| formula | space group | functional | remark | net magnetic moment [μB/atom] |
|---|---|---|---|---|
| CuAu-ordered GaAlAs2 | P-4m2 | optB86b-vdW | - | 0.00 |
| Rh3TlBi2 | P6/mmm | r²SCAN+rVV10 | - | 0.00 |
| orthorhombic ZnSnS$_{2}$ | Pnma | r2SCAN meta-GGA | - | 0.00 |
| RbK4BH4 | I-4m2 | DFT (PBEsol) | - | 0.00 |
| orthorhombic ordered LiI$_{0.4}$Br$_{0.6}$ | Cmc2$_{1}$ | r²SCAN+D4 | - | 0.00 |
| tetragonal HfTaTe | P4/nmm | r²SCAN+rVV10 | - | 0.00 |
| tetragonal KHoIn$_{7}$ | P4/mmm | r2SCAN meta-GGA | 4f moments left out | 0.00 |
| monoclinic BaAu$_{2}$S$_{8}$O$_{28}$ | C2 | r²SCAN+rVV10 | - | 0.00 |